We ran DFT (r2SCAN) on Cd2B9N9 (P-1) and found that its heat of formation is -1.22 eV per atom.
We ran DFT (r2SCAN) on Co5Pt (P-62m) and found that its heat of formation is -0.03 eV per atom.
When GdScRuB6 (Pbam) is calculated with DFT (r2SCAN), the heat of formation is -0.81 eV per atom.
We ran r2SCAN+rVV10 on La2RuOs3 (R-3m) and found that its heat of formation is -0.05 eV per atom.
We ran DFT (r2SCAN) on LaRhC (P42/mmc) and found that its heat of formation is -0.45 eV per atom.
When CaZrSb (P4/nmm) is calculated with DFT (r2SCAN), the heat of formation is -0.92 eV per atom.
When Rb3As4OCl6F7 (P1) is calculated with hybrid DFT (HSE06), the heat of formation is -1.82 eV per atom.
When CsRbIn2O3 (P213) is calculated with DFT (r2SCAN), the heat of formation is -1.50 eV per atom.
When Cs2Hf3O6(O2) (Immm) is calculated with r2SCAN0, the heat of formation is -2.96 eV per atom.
When CuZnO2 (P42/mmc) is calculated with r2SCAN+U, the heat of formation is -1.22 eV per atom.
When V2BrClF4 (P21/m) is calculated with r2SCAN+U+rVV10, the heat of formation is -2.52 eV per atom.
When orthorhombic barium germanate is calculated with DFT (r2SCAN), the heat of formation is -2.49 eV per atom.
When SrHf(BO3)2 (R-3) is calculated with DFT (r2SCAN), the heat of formation is -3.21 eV per atom.
When Pt2TiO6 (P-31m) is calculated with DFT (r2SCAN), the heat of formation is -1.43 eV per atom.
When delta-TaN (Fm-3m) is calculated with DFT (r2SCAN), the heat of formation is -0.96 eV per atom. Measurements on TaN (phase not stated) find a formation enthalpy of -58.2 kcal/mol (298 K).
We ran DFT (r2SCAN) on Sc2NbC3 (Immm) and found that its heat of formation is -0.62 eV per atom.